First-principles data

| Crystal | Symmetry | Method | Unit-cell parameter a [Å] | c-axis lattice parameter [Å] | Density ρ [g/cm³] | Average nearest-neighbor distance [Å] | Minimum distance from Se to its nearest neighbors [Å] | d_max from Se to its first coordination shell [Å] |
|---|---|---|---|---|---|---|---|---|
| Ga₂Se₃ | #109 | r²SCAN | 7.121 | 11.11 | 4.439 | 2.383 | 2.359 | 2.472 |